Computed values

Within DFT (PBEsol), polar orthorhombic (Pca21) HfO₂ with Sc on 6.25% of the cation sites and compensating vacancies on 1.56% of the O sites (epitaxial constraint: polar phase (111), biaxial strain +1%, orientation of lowest energy for this phase, 1 SQS, Hf₃₀Sc₂O₆₃) (remark: not checked against measurements) is found to have an energy difference from the polar Pca2_1 film, E − E_film(Pca2_1) of 0.0 meV per formula unit. an isolated W adatom on Ta(110) with 25% Pt in the top layer was studied in transition-state theory on RPBE with r2SCAN+rVV10's prefactor (remark: not checked against measurements; the added element's arrangement is assumed; the prefactor is assumed, and may be tenfold off), where its exchange frequency per pathway with a surface atom at 25 °C equals 1.1e-05 s⁻¹, its exchange frequency per pathway with a surface atom at 100 °C equals 0.038 s⁻¹, its exchange frequency per pathway with a surface atom at 250 °C equals 400 s⁻¹ and its exchange frequency per pathway with a surface atom at 400 °C equals 69000 s⁻¹. polar orthorhombic (Pca21) ZrO2 with La on 12.5% of the cation sites and Mo on 6.25% of the cation sites (stress-free, one quasi-random Zr26La4Mo2O64 cell, single domain, axis 1 the long one and 3 along the polarization as counted from fluorite) was studied in r2SCAN meta-GGA (remark: not checked against measurements), where its d33,f with in-plane substrate clamping, along c equals -7.92 pm/V. Within rev-vdW-DF2, a single Zn adatom on α-cristobalite SiO2(101) with 2.4 OSiMe3 and 2.4 OH per nm² (no reaction with the surface) (remark: the same calculation in r2SCAN+rVV10 missed its lab check; an atom lies within the surface) is found to have a binding energy relative to the free atom (positive = bound) of 0.17 eV. An In atom (neighbours O at 2.10, 2.17, 2.17, 2.23 and 2.23 Å; H at 1.92 Å; nearest metal In at 3.15 Å; 1.92 Å from the defect) at an O vacancy holding one H (charge +1; as H on metal; the missing O was bonded to 3 In and 1 Ga; nearest metals In at 2.1 Å, Ga at 2.2 Å, In at 2.2 Å, In at 2.5 Å and In at 3.4 Å) in amorphous In-Ga oxide (In:Ga = 3:1) was studied in r2SCAN meta-GGA (remark: such values missed their lab check, which had only other elements; a learned potential made the glass), where its ¹¹⁵In NMR quadrupolar coupling parameter C_Q equals 125 MHz and its η_Q equals 0.72. an O vacancy near the interface of amorphous Al2O3 on monolayer MoS2 (5.3 Å into the amorphous Al2O3 from interface 2, at a site bonded to 3 Al) was studied in HSE06+D3(BJ) (remark: one site in one model), where its net spin moment, q = 0 equals 0.00 μB and its shortest Al-Al distance across the vacancy in charge state 0 equals 2.82 angstrom. A surface Co atom (bonded to 7 Si, and to Cl of the adsorbate; 0.4 Å below the adsorbate-free surface's top heavy atom) beside intact adsorbed MoOCl4 on clean CoSi₂(111) surface with Si–Co–Si trilayer termination (surface coverage 0.91 nm⁻²) was studied in r2SCAN on r2SCAN+rVV10 geometries (remark: partly dissociated, with a bond stretched by over 18%; at best metastable, as a reacted form is lower), where its ground-state q_Bader(Co) equals -0.74 e and its Bader charge on Co in the core-hole state, including the charge of the hole equals -0.50 e. the reaction Co(iPr-amd)2* → Co(iPr-amd)* + iPr-amd* on Co/Si-terminated CoSi(100) precovered with 10.2 H per nm² (1.56 nm² cell, iPr-amd: N,N'-diisopropylacetamidinate) was studied in harmonic transition-state theory on RPBE//rev-vdW-DF2 (remark: close to its periodic image, so may depend on the cell's size; only an estimate, as no saddle converged; may be too fast, as any rise to the separated fragments isn't counted; may be bound too weakly, as this method favours another spin; the reactant is unbound in this method, so this means little), where its log10 of the forward rate coefficient in s⁻¹ at 200 °C equals 13.0, its log10 of the forward rate coefficient in s⁻¹ at 300 °C equals 13.1 and its log10 of the forward rate coefficient in s⁻¹ at 400 °C equals 13.1. The Ti-C pair (Ti(Si)–Cᵢ) in 4H-silicon carbide (4H polytype, charge +1, spin 1/2, on the quasi-cubic site of Si, about Cs symmetry, nucleus: Si with 4 C at 1.78 to 1.86 Å, 2.79 Å from the atom with the most spin) was studied in HSE06 hybrid DFT (remark: this charge is never the stable one; the isotropic part lacks core polarization), where its smallest-magnitude principal value of the ²⁹Si hyperfine tensor equals -44.4 MHz, its middle principal silicon-29 HFC value by magnitude equals -44.5 MHz and its ²⁹Si principal hyperfine coupling constant of largest magnitude equals -78.8 MHz. Within rev-vdW-DF2, N₂H₄* → NH₂NH* + H* on Mo(110) precovered with 12.5 CO/nm² (lateral cell area: 1.12 nm²) is found to have a d_TS(N-H), breaking bond of 1.31 angstrom, a rigid-slab imaginary frequency at the first-order saddle point, given as a positive number of 1245 cm^-1, a net Bader charge of the adsorbate at the transition state of -0.11 e and a zero-point energy contribution to the forward activation barrier of -0.19 eV. Within r2SCAN+rVV10, wurtzite ZnO with 4.17% Na and 4.17% Al on the cation sublattice (fully relaxed, one Zn₄₄Na₂Al₂O₄₈ SQS, uniform switching through the layered hexagonal (P6_3/mmc) structure) (remark: this method missed its lab check; real films switch at far lower fields) is found to have an intrinsic E_c from the steepest slope of the path (forward) of 17.8 MV/cm and an intrinsic coercive field for backward switching, from the steepest slope of the energy path of 17.8 MV/cm. Within G0W0@ωB97X-D3(BJ)//ωB97X-D3(BJ), gaseous WO2(OMe)2 (name: dimethoxodioxotungsten) (remark: not checked against measurements) is found to have a negative of the energy of occupied level 1 relative to vacuum, counted from the highest, degenerate levels grouped of 10.9 eV, a negative of the energy of occupied level 2 relative to vacuum, counted from the highest, degenerate levels grouped of 11.3 eV, a negative of the energy of occupied level 3 relative to vacuum, counted from the highest, degenerate levels grouped of 11.6 eV, a negative of the energy of occupied level 4 relative to vacuum, counted from the highest, degenerate levels grouped of 11.9 eV, a negative of the energy of occupied level 5 relative to vacuum, counted from the highest, degenerate levels grouped of 12.4 eV and a negative of the energy of occupied level 6 relative to vacuum, counted from the highest, degenerate levels grouped of 13.4 eV. Within r2SCAN meta-GGA, an O atom (bonded to 1 In, 1 Ga and 2 Zn; 3.86 Å from the defect) at interstitial H (charge +1; as a hydroxyl; nearest metals Ga at 2.5 Å, Ga at 2.5 Å, Zn at 2.9 Å, In at 3.0 Å and In at 4.0 Å) in amorphous indium gallium zinc oxide with an atomic ratio of In:Ga:Zn = 1:2:1 (remark: not checked against measurements; a learned potential made the glass; includes a lasting rearrangement of the glass; without the cell's charged background, about 0.2 eV higher per unit of positive charge; with the core hole its sign may differ) is found to have an O 1s XPS binding energy shift (initial-state approximation) referenced to the mean of all O sites in the defect-free film of 0.07 eV and an O 1s binding energy shift in the initial-state approximation, relative to the same atom without the defect of 0.09 eV. Within r2SCAN on HSE06 geometries, the Ge-Hf pair (Ge(Al)–Hf(Al)) in corundum (aluminum oxide) (charge -1, spin 1/2, about C3 symmetry, nucleus: Hf with 6 O at 2.00 to 2.17 Å, part of the defect, 2.7 Å from the atom with the most spin) (remark: the isotropic part lacks core polarization) is found to have a ¹⁷⁷Hf isotropic hyperfine parameter a_iso of 69.3 MHz and a ¹⁷⁷Hf dipolar HFC A_dip (A∥ = A_iso + 2A_dip) of 4.59 MHz. A Cl atom (bonded to Si; Cl-Si 2.20 Å) of intact adsorbed Si2Cl6 on bare Si₀.₅Ge₀.₅(100) in the p(2×2) buckled-dimer reconstruction (surface coverage 0.82 nm⁻²) was studied in r2SCAN on r2SCAN+rVV10 geometries (remark: one random arrangement of the alloy; at best metastable, as a reacted form is lower), where its ground-state q_Bader(Cl) equals -0.75 e, its Bader charge on Cl in the core-hole state, including the charge of the hole equals -0.05 e and its gain in QTAIM electron population of the adsorbate due to the core hole (exaggerates the charge transfer) equals 0.32. Within rev-vdW-DF2, the decomposition of adsorbed Ir(CH₂CHCH₂)(CO)₃ to adsorbed Ir(CH₂CHCH₂)(CO)₂ and CO over the iridium (211) surface with 7.7 preadsorbed CO per square nanometer (lateral cell area: 1.82 nm²) (remark: this method missed its lab check on clean surfaces' barriers) is found to have a transition-state energy relative to the gas-phase reactant of -2.57 eV.